Simulation summary

Formula & Symmetry & System & Functional & Result \\
\hline
Hg$_{2}$Ca & P6/mmm & neutral Hg antisite on the Ca site, Hg-rich limit, 36-atom supercell & PBEsol & formation enthalpy 0.10 eV \\
strontium iodide (SrI$_{2}$) & R$\bar{3}$m & two-dimensional structure, 1 monolayer & LDA & calculated smallest direct gap 4.415 eV \\
WTa$_{2}$HfC$_{4}$ & Cm & - & r2SCAN & bulk modulus 323 GPa \\
Zn$_{3}$AsPO$_{8}$ & P1 & - & DD-r2SCANH & strong optical absorption onset E$_{onset}$ at 10 μm⁻¹ 7.498 eV; optical reflectivity at a wavelength of 589 nm 6.165 %; RI at 589 nm 1.661; extinction coefficient k at 589 nm 0.000; RI at 193 nm 1.848; extinction coefficient k at 193 nm 0.002 \\